Formula; Symmetry; System; Functional; Surface energy [J/m^2]
SrCaInN; Cmcm; (001) surface plane, t_film = 9.9 Å; PET-MAD-S 1.6 (machine-learned potential); 0.66